DFT results

Task: estimate the Vashishta (force field) result for 14H-SiC (+1.5% biaxial strain in the (10-10) plane, other dimensions held).
Answer: energy relative to the unstrained structure 7.535 meV/atom and avg. in-plane stress (+ = tension) 7.378 GPa

Task: estimate the PET-OMat-S (machine-learned potential) result for In4Al2P3Sb3 (P3m1) (remark: without LO-TO splitting).
Answer: highest Γ-point phonon frequency 418 cm-1

Task: estimate the PBEsol result for CsCl-type LiHg (#221).
Answer: density 9.771 g/cm^3 and a-axis lattice constant 3.279 angstrom
As measured, LiHg (Pm-3m) has a = 3.29 Å (CsCl type, 298 K).

Q: What does PBE give for bcc Mo?
A: The density of states N(E) averaged over approximately EF ± 0.2 eV is 0.636 states/eV per atom, the mean Fermi speed is 7.658 10⁵ m/s, the G_VRH is 117.5 GPa, the Young's modulus E in the Hill approximation is 305.9 GPa, the elastic modulus C11 is 453.9 GPa and the elastic modulus C12 is 158.4 GPa.
Experiment gives it a shear modulus of 125.6 GPa, a Young's modulus of 317 GPa (polycrystal, as-rolled), a C11 of 440.8 GPa (bcc, single crystal, 298 K) and a C12 of 176 GPa (bcc).